ωB97X-D3(BJ) gives gaseous TiF4(thf)⁺ (doublet, in loosely held pieces, cation of: tetrafluoro(tetrahydrofuran)titanium) a shortest d(Ti–F) of 1.727 angstrom and an internuclear separation R(Ti–O) of 4.131 angstrom. PBE0-D3(BJ) gives gaseous TiF4(OMe2) a smallest Ti-F interatomic distance, central atom to ligand of 1.752 angstrom, a longest titanium-fluorine distance from centre to ligand of 1.764 angstrom, a Ti-O bond length (central atom to ligand) of 2.263 angstrom, an IAO net atomic charge on the central titanium atom of 1.77 e and a Q_Bader of the central Ti of 2.50 e. ωB97X-D3(BJ) predicts that gaseous TiF4(NMe3)⁻ (doublet, anion of: tetrafluoro(trimethylamine)titanium) has a shortest Ti–F bond length (central atom to ligand) of 1.883 angstrom, a largest Ti–F separation between centre and ligand of 1.896 angstrom, an internuclear separation R(Ti–N) of 2.413 angstrom, a smallest ∠(F–Ti–F) of 95 degrees, a max. bond angle F-Ti-F of 123 degrees and a smallest fluorine–titanium–nitrogen angle of 81 degrees. ωB97X-D3(BJ) gives gaseous TiF4(NHMe2)⁻ (doublet, anion of: (dimethylamine)tetrafluorotitanium) a shortest Ti–F bond length (central atom to ligand) of 1.884 angstrom, a largest Ti–F separation between centre and ligand of 1.898 angstrom, an internuclear separation R(Ti–N) of 2.356 angstrom, a smallest ∠(F–Ti–F) of 95 degrees, a max. bond angle F-Ti-F of 125 degrees and a smallest fluorine–titanium–nitrogen angle of 80 degrees. ωB97X-D3(BJ) predicts that gaseous TiF4⁺ (doublet, cation of: titanium tetrafluoride) has a shortest Ti–F bond length (central atom to ligand) of 1.698 angstrom, a largest Ti–F separation between centre and ligand of 2.210 angstrom, a smallest ∠(F–Ti–F) of 94 degrees and a max. bond angle F-Ti-F of 115 degrees. ωB97X-D3(BJ) predicts that gaseous TiF4(PMe3)⁻ (doublet, anion of: tetrafluoro(trimethylphosphine)titanium) has a shortest Ti–F bond length (central atom to ligand) of 1.880 angstrom, a largest Ti–F separation between centre and ligand of 1.920 angstrom, an internuclear separation R(Ti–P) of 2.682 angstrom, a smallest ∠(F–Ti–F) of 97 degrees, a max. bond angle F-Ti-F of 134 degrees and a smallest fluorine–titanium–phosphorus angle of 75 degrees.